Simulation summary

Crystal  Space group  Case  Method  Result
BaCaTiNbO6  Pmmm  -  MACE-MPA-0 (machine-learned potential)  highest phonon frequency at q = 0 for the cell used in the calculation 616.8 cm⁻¹
Ge4SeS3  -  two-dimensional crystal  DFT-PBE  highest phonon frequency at q = 0 for the cell used in the calculation 321.1 cm⁻¹; alloy formation energy referenced to the corresponding GeSe and GeS sheets 4.703 meV per atom
Ba3SrAl2Nb2O12  I4mm  -  SevenNet-l3i5 (machine-learned potential)  highest phonon frequency at q = 0 for the cell used in the calculation 826.4 cm⁻¹; E_mix (ref. Sr2AlNbO6 and Ba2AlNbO6, both P4/mmm) 1.865 meV per atom
chalcopyrite MgSiAs2  I-42d  -  DFT-PBEsol  highest phonon frequency at q = 0 for the cell used in the calculation 390.3 cm⁻¹
Ag8KRbTe3Se3  Pmm2  -  MACE-MPA-0 (machine-learned potential)  highest phonon frequency at q = 0 for the cell used in the calculation 141.5 cm⁻¹; E_mix (ref. K2Ag8Te3Se3 and Rb2Ag8Te3Se3, both Pmm2) 0.770 meV per atom
Be4SeS3  P-43m  -  DFT-PBEsol  highest phonon frequency at q = 0 for the cell used in the calculation 657.5 cm⁻¹; E_mix (ref. BeSe and BeS, both F-43m) 11.68 meV per atom
YInGeMoS8  I-4m2  -  SevenNet-0 (machine-learned potential)  highest phonon frequency at q = 0 for the cell used in the calculation 474.8 cm⁻¹
Sn2PbBaO6  I-42m  -  SevenNet-0 (machine-learned potential)  highest phonon frequency at q = 0 for the cell used in the calculation 697.0 cm⁻¹
NaC  Immm  -  DFT-PBEsol  highest phonon frequency at q = 0 for the cell used in the calculation 1869 cm⁻¹
thiospinel CuTi2S4  Fd-3m  -  DFT-PBE  highest phonon frequency at q = 0 for the cell used in the calculation 392.3 cm⁻¹
Ga3In2AlN6  C2/m  -  PET-OMat-S (machine-learned potential)  highest phonon frequency at q = 0 for the cell used in the calculation 610.6 cm⁻¹
NaLiIn2Te4  I422  -  PET-MAD-S 1.6 (machine-learned potential)  highest phonon frequency at q = 0 for the cell used in the calculation 189.6 cm⁻¹
NbTaV2O8  Immm  -  PET-OMat-S (machine-learned potential)  highest phonon frequency at q = 0 for the cell used in the calculation 764.1 cm⁻¹; E_mix (ref. VNbO4 and VTaO4, both Cmmm) -0.153 meV per atom
Nb2CaSr5O8  I4/mmm  -  SevenNet-l3i5 (machine-learned potential)  highest phonon frequency at q = 0 for the cell used in the calculation 447.3 cm⁻¹
YScTaNbO8  P2  -  MACE-MPA-0+D3(BJ) (machine-learned potential)  highest phonon frequency at q = 0 for the cell used in the calculation 797.3 cm⁻¹; E_mix (ref. YScTa2O8 and YScNb2O8, both P2) 0.594 meV per atom
MgZn2HgSe4  Pmm2  -  DFT-r2SCAN  highest phonon frequency at q = 0 for the cell used in the calculation 308.7 cm⁻¹